At the ωB97X-D3(BJ) level, the bimolecular gas-phase exchange WF6 + SiH2Cl2 → WHF5 + SiHCl2F shows a W-H bond length in the first product (bond formed by the reaction) of 1.71 Å, a Mayer bond order of the new W-H bond in the first product of 0.95, a Hirshfeld partial charge on the W atom of the first product of 0.91 e, a Si-F bond length in the second product (bond formed by the reaction) of 1.59 Å, a Mayer bond order (MBO) of the newly formed Si–F bond in the second product of 1.15 and a Hirshfeld charge of the silicon atom in the second product of 0.43 e. According to ωB97X-D3(BJ), the gas-phase insertion WH2Cp2 + SiCl2 → WH(SiHCl2)Cp2 has a reacting W-H bond length in reactant 1 of 1.70 Å, a Mayer bond order (MBO) of the reactive W–H bond in the first reactant of 0.90 and a q(W) (Hirshfeld, reactant 1) of 0.17 e. According to ωB97X-D3(BJ), the bimolecular gas-phase exchange WOF4 + BH3 → WH(O)F3 + BH2F has a W-H bond length in the first product (bond formed by the reaction) of 1.71 Å, a Mayer bond order of the new W-H bond in the first product of 0.94, a Hirshfeld partial charge on the W atom of the first product of 0.90 e, a B-F bond length in the second product (bond formed by the reaction) of 1.32 Å, a Mayer bond order (MBO) of the newly formed B–F bond in the second product of 1.21 and a Hirshfeld charge of the boron atom in the second product of 0.26 e. According to ωB97X-D3(BJ), gaseous WH2F2⁻ (quartet, anion of: difluorodihydridotungsten) (remark: a ground state's spin is unsure) has a W–H interatomic distance (central atom to ligand) of 1.755 Å, a W–F interatomic distance (central atom to ligand) of 1.978 Å, a F-W-F bond angle of 123 degrees, a F-W-H bond angle (min.) of 88 degrees, a largest fluorine–tungsten–hydrogen bond angle of 135 degrees and a H-W-H bond angle of 91 degrees. According to ωB97X-D3(BJ), gaseous WHCl4⁺ (singlet, cation of: tetrachlorohydridotungsten) has an internuclear separation R(W–H) of 1.656 Å, a shortest W–Cl bond length (central atom to ligand) of 2.176 Å, a longest center-to-ligand W–Cl distance of 2.208 Å, a Cl-W-Cl bond angle (min.) of 98 degrees, a largest Cl–W–Cl bond angle of 149 degrees and a Cl-W-H bond angle (min.) of 74 degrees. At the ωB97X-D3(BJ) level, the transition state of the gas-phase protolysis WH2Cp2 + HI → WHCp2I + H2 (singlet PES) shows a breaking W–H bond length of 2.40 Å, a MBO of the breaking W–H bond of 0.17, a breaking H–I bond length of 2.60 Å, a MBO of the breaking H–I bond of 0.02, a bond-forming W···I distance of 3.53 Å and a Mayer bond order between the bond-forming W and I atoms of 0.48. At the ωB97X-D3(BJ) level, the gas-phase ligand exchange WF6 + Si2H6 → WHF5 + SiH3SiH2F shows a W-H bond length in the first product (bond formed by the reaction) of 1.71 Å, a Mayer bond order of the new W-H bond in the first product of 0.95, a Hirshfeld partial charge on the W atom of the first product of 0.91 e, a Si-F bond length in the second product (bond formed by the reaction) of 1.61 Å, a Mayer bond order (MBO) of the newly formed Si–F bond in the second product of 1.06 and a Hirshfeld charge q(Si) at the reaction site of product 2 of 0.33 e.